Computed values

## ordered In₀.₂₅Ga₀.₃₇₅Al₀.₃₇₅Sb (P1), tin-for-antimony substitution (site 6 of 8), 1 in every 16 substituted
r²SCAN results
substitutional energy: 0.78 eV